{"compound": "Ag1 Al1 Cu5 Rh1", "space_group": "Pmm2", "system": "+2.25% shear strain between [010] and [001]", "method": "DFT (r2SCAN)", "average nearest-neighbor distance ⟨dNN⟩ [Å]": 2.535, "shortest Ag nearest-neighbour distance [Å]": 2.585, "distance from silver to the furthest atom in its first coordination sphere [Å]": 2.728}
{"compound": "W5Mn3", "space_group": "I4/mmm", "system": "on the lattice of Fe5Mn3", "method": "MS-B86bl", "calculated band gap [eV]": 0.00}
{"compound": "Pb1 Si1 Sr1", "space_group": "Pnma", "method": "DFT-PBEsol", "formation energy per atom [eV/atom]": -0.25}
{"compound": "Cu3 Ga2 Pt2", "space_group": "R3m", "system": "+1.5% uniaxial strain along [0001]", "method": "DFT-PBEsol", "DOS within ~0.2 eV of EF [states/eV per atom]": 0.407, "ΔE vs. the undeformed cell [meV per atom]": 1.905, "stress along the uniaxial loading direction (positive for tension) [GPa]": 3.011}